When AsBi$_2$PRb$_4$Sr$_4$ (space group I4mm, no. 107) is calculated with MACE-MPA-0+D3(BJ) (machine-learned potential), the elastic constant C44 is 1.82 GPa and the Poisson's ratio (Hill average) is 0.368.
We ran r²SCAN on Nb3MoW (space group Cmcm) and found that its mean distance from W to its 8 nearest neighbours is 2.788 Å.
When γ-silicon nitride (uniaxial [111] strain of +4.5%) is calculated with r²SCAN, the energy relative to the unstrained cell is 38.00 meV/atom and the uniaxial stress, positive in tension is 32.21 GPa.
We ran MACE-MPA-0 (machine-learned potential) on C$_2$MoTa$_3$Zn$_2$ (space group P3m1, no. 156) (remark: without LO-TO splitting) and found that its highest zone-center phonon frequency is 520 cm⁻¹.
When Cu$_2$SSe$_3$SiZn (space group Cm, no. 8) (+1.6% biaxial (001) strain at constant perpendicular cell length) is calculated with HSE06 (remark: without LO-TO splitting), the highest zone-center phonon frequency is 456 cm⁻¹.
We ran r²SCAN on Mg2CdZnTe3Se (space group Pmm2) and found that its mean electronic relative permittivity is 6.037 and its long-wavelength refractive index (mean over directions) is 2.457.
When LuRuSn (space group P4/nmm, no. 129) is calculated with HSE12s (remark: without LO-TO splitting), the highest zone-center phonon frequency is 229 cm⁻¹.
We ran PBEsol on Cd$_3$ClI$_2$Sb (space group Pm, no. 6) and found that its bulk modulus is 16 GPa.
We ran HSE06 on STO (space group R-3, no. 148) (ε$_{biax}$ = -1.5% in the (10-10) plane) and found that its calculated smallest direct gap is 5.384 eV. Experiment gives unstrained SrTiO3 (cubic perovskite, Pm-3m) a smallest direct gap of 3.75 eV (Γ-Γ).
When PtSnTe$_8$Zr$_2$ (space group P3m1, no. 156) is calculated with rVV10, the elastic constant C33 is 44.75 GPa, the elastic constant C44 is 9.87 GPa and the Poisson's ratio (Hill average) is 0.314.
We ran r²SCAN on AuCuMgTi (space group F-43m, no. 216) and found that its electron-phonon coupling constant λ is 0.385 and its electrons' mean free path at 300 K is 4.717 nm.
When Al$_2$GaN$_3$ (space group I4/mmm, no. 139) (ε$_{biax}$ = -0.8% in the (001) plane) is calculated with PET-OMat-S (machine-learned potential), the mean lattice thermal conductivity at 300 K is 22.77 W/(m K), the lattice thermal conductivity across the c axis at 300 K is 24.95 W/(m K), the lattice thermal conductivity along the c axis at 300 K is 18.41 W/(m K) and the mean lattice thermal conductivity at 300 K with a single isotope of each element is 22.91 W/(m K).